Calculated properties

r2SCAN+rVV10 predicts that a single Co adatom on graphene (remark: functionals disagree on its spin) has a nearest-neighbor C distance at the saddle point of the minimum-barrier hop of 2.10 Å, a vertical distance above the clean surface's outermost atom at the saddle of the minimum-barrier hop of 2.01 Å, a Bader charge at the transition state of the lowest-barrier hop of 0.24 e and an abs(m_s) of the adatom from Hirshfeld partitioning, saddle point of the lowest-barrier hop of 2.87 Bohr magnetons.